orthorhombic Mg2NbSb3 (space group Cmcm) / DFT (PBEsol) / mean atomic volume 23.6 A^3/atom